DFT results

| Formula | Space group | Theory | Volume [Å³/atom] |
|---|---|---|---|
| YFeSi2 | Cmcm | r²SCAN | 17 |